{"compound": "BePtBr6", "space_group": "Ibam, #72", "method": "r2SCAN meta-GGA", "formation energy from the elements [eV per atom]": -0.61}
{"compound": "Ti2ZnSb3", "space_group": "R3m, #160", "method": "r2SCAN meta-GGA", "formation energy from the elements [eV per atom]": -0.29}
{"compound": "ScAl4P5", "space_group": "Cmc2_1, #36", "method": "r2SCAN meta-GGA", "formation energy from the elements [eV per atom]": -0.80}
{"compound": "NaNi5Ge3", "space_group": "P4/mmm, #123", "method": "r2SCAN meta-GGA", "formation energy from the elements [eV per atom]": -0.24}
{"compound": "K10Na8Ge16O", "space_group": "P1, #1", "method": "HSE06 hybrid DFT", "formation energy from the elements [eV per atom]": -0.26}
{"compound": "BaCoGeO4", "space_group": "P6_3, #173", "method": "r²SCAN+U", "formation energy from the elements [eV per atom]": -2.20}
{"compound": "NaMn2FeO6", "space_group": "P63/mcm", "method": "r²SCAN+U", "formation energy from the elements [eV per atom]": -1.82}
{"compound": "SmYGe2", "space_group": "Pmn2_1, #31", "method": "GGA-PBEsol", "formation energy from the elements [eV per atom]": -0.95}